Calculated properties

[HSE06] orthorhombic Pb3 S2 Se1 [No. 71], (001)-oriented surface, 12.7 Å film: E_vac − E_VBM = 4.8 eV
[revTPSS] low cristobalite (silica), (100)-oriented surface, 12.7 Å film: E_vac − E_VBM = 7.3 eV; vs experiment: SiO2 (amorphous): ionisation energy 9.4 eV
[revPBE+D3] Cd2PCl [R3m], (11-20) surface, 6.5 Å film: E_vac − E_VBM = 5.0 eV
[LDA] ilmenite-type MgSnO3 [R-3], (0001) surface, 9.3 Å film: E_vac − E_VBM = 6.3 eV
[PBEsol+D3(BJ)] α-gallium oxide [No. 167], (0001)-oriented surface, 4.5 Å film: E_vac − E_VBM = 6.3 eV
[rev-vdW-DF2] trigonal Ge2 S5 Sc2 [No. 164], 2D slab, 1 layer: E_vac − E_VBM = 6.3 eV
[PBE0@PBE] Janus SnSSe, 2D slab, 5 layers (remark: doubtful): E_vac − E_VBM = 7.3 eV
[PBEsol+D3(BJ)] tetragonal magnesium hydride, (001)-oriented surface, 9.0 Å film: E_vac − E_VBM = 5.4 eV
[LDA] rhombohedral Sb2 Se1 Te2 [No. 166], 2D slab, 1 layer (remark: doubtful): E_vac − E_VBM = 5.1 eV
[PBEsol] Ge1 Se2 Sn1, 2D slab: E_vac − E_VBM = 4.4 eV
[LAK] HfSnO4 [I41md], (110) surface, 9.6 Å film: E_vac − E_VBM = 8.2 eV
[HSE06@PBE] orthorhombic tantalum pentoxide [No. 65], (010)-oriented surface, 13.1 Å film: E_vac − E_VBM = 6.8 eV